Within PET-OMat-S (machine-learned potential), Ti4ZnSnC2 (#187) is found to have a lowest zone-center optical phonon frequency (negative if imaginary) of 78.46 cm-1.
WMoS4 (P-6m2) (+1.2% biaxial strain in the (0001) plane) was studied in PBE+D3(BJ), where its lowest zone-center optical phonon frequency (negative if imaginary) equals 33.35 cm-1, its mean high-frequency relative permittivity equals 12.33 and its direction-averaged n(0) equals 3.512.
YInAlN3 (#156) was studied in PET-MAD-S 1.6+D3(BJ) (machine-learned potential), where its lowest zone-center optical phonon frequency (negative if imaginary) equals 119.9 cm-1.
TlCuO (#63) was studied in PBEsol, where its lowest zone-center optical phonon frequency (negative if imaginary) equals -109.2 cm-1.